DFT results

compound, case, method, remark, "isotropic B-11 hyperfine coupling constant of the atom with the largest spin density, charge state -1 [MHz]"
Si dangling bond (backed by three C) with B in place of the Si near the interface of nitrided SiO2 on the polar faces of 4H-SiC, "depth 0.7 Å into 4H-SiC measured from interface 1, the (0001) Si face of 4H-SiC facing nitrided SiO2", hybrid DFT (HSE06), one site in one model; this method missed its lab check, 43.2